First-principles data

Within PBE+D3(BJ), an atomically thin sheet of rhombohedral Bi<sub>2</sub>Se<sub>3</sub> (2 layers thick) is found to have a mean distance to the nearest neighbour of 2.902 Å, a height between the outermost atoms of 16.54 Å and a mean spacing of the layers of 9.528 Å.
Within PBE+D3(BJ), As replacing Se (site 4 of 4) in In<sub>3</sub>SbS<sub>2</sub>Se<sub>4</sub> (Cm) (8.33% As-doped) is found to have a theoretical gap between filled and empty levels of 0.000 eV.
Within RPBE, Se replacing F in H<sub>4</sub>AsF (P6<sub>3</sub>mc) (1/6 substitution) is found to have a net spin moment of the cell of 1 μB and a largest spin moment on one atom of 0.531 μB.
Within DFT-PBEsol, Cd replacing In (site 1 of 2) in In<sub>2</sub>Ga<sub>3</sub>AlN<sub>6</sub> (P1) (1/4 substitution) is found to have a theoretical widest gap near the Fermi level of 0.926 eV and a theoretical gap between filled and empty levels of 0.000 eV.